First-principles data

- clean Cu(111), ordered monolayer of the alcohol C4H10O (R-OH → RO* + ½ H2, R = butyl), surface density 4.55 molecules per nm², 1 in each cell: r2SCAN+rVV10 on rev-vdW-DF2 geometries (remark: not checked against measurements) reaction energy per molecule (from the uncoated surface and the gas, negative if favourable) -0.68 eV, work function of the uncoated surface 4.94 eV